hexagonal Ru in P63/mmc, no. 194, surface step with line direction [-12-10] on the (10-10) plane, unreconstructed, one layer high by LDA on rescaled PBEsol geometries (remark: not checked against measurements; not resolved from the numerical error) => step-step interaction coefficient A (energy per unit length A/w², terrace width w) 443 meV Å
cubic RuAl in Pm-3m, no. 221, step along [010] on the Al-terminated (100) surface, unreconstructed, one layer high by r²SCAN+rVV10 on rescaled PBEsol geometries (remark: not checked against measurements; not resolved from the numerical error) => step-step interaction coefficient A (energy per unit length A/w², terrace width w) 234 meV Å
cubic W in Im-3m, no. 229, surface step with line direction [001] on the (110) plane, unreconstructed, one layer high by RPBE on rescaled PBEsol geometries (remark: not checked against measurements; not resolved from the numerical error) => step-step interaction coefficient A (energy per unit length A/w², terrace width w) -298 meV Å
cubic Cu in Fm-3m, no. 225, surface step with line direction [011] on the (100) plane, unreconstructed, one layer high by LDA on rescaled PBEsol geometries (remark: not checked against measurements; fitted to a few narrow terraces) => step-step interaction coefficient A (energy per unit length A/w², terrace width w) 163 meV Å
cubic Rh in Fm-3m, no. 225, {100}-microfaceted close-packed step (A step) on the (111) surface, unreconstructed, one layer high by RPBE on rescaled PBEsol geometries (remark: not checked against measurements; not resolved from the numerical error) => step-step interaction coefficient A (energy per unit length A/w², terrace width w) 194 meV Å